Calculated properties

free-standing HfO₂ slab (parent phase: non-polar orthorhombic Pbcn, orientation: (111), cation layers: 5), indexed on a 4.9 × 5.7 × 5.2 Å cell, with 2 H2O taken up on each face per 48 Å² cell by r2SCAN on r2SCAN+rVV10 geometries (remark: not checked against measurements) → formation energy relative to monoclinic P21/c bulk and gas-phase H₂O at 0 K 166.7 meV per cation, bulk energy of the parent phase with respect to monoclinic P21/c bulk 92.7 meV per cation
m-ZrO₂ (011) slab in vacuum (P21/c, 8 cation layers), with 4 H2O taken up on each face per 38 Å² cell by LDA on r2SCAN+rVV10 geometries (remark: not checked against measurements) → formation energy relative to monoclinic P21/c bulk and gas-phase H₂O at 0 K -291.6 meV per cation
a free-standing (001) film of 6 cation layers cut from monoclinic (P21/c) Hf0.5Zr0.5O2, Hf and Zr in alternate planes, with 2 H2O taken up on each face per 27 Å² cell by one-shot HSE06 on r2SCAN+rVV10 orbitals and geometries (remark: not checked against measurements) → formation energy relative to monoclinic P21/c bulk and gas-phase H₂O at 0 K 8.4 meV per cation, bulk energy of the parent phase with respect to monoclinic P21/c bulk 0.1 meV per cation